{"compound": "Cd4Zn4S6TeSe", "space_group": "Fmm2, #42", "method": "DFT-PBE", "ΔH_mix relative to Cd2Zn2S3Se (Pmm2) and Cd2Zn2S3Te (Pmm2) [meV per atom]": 0.643}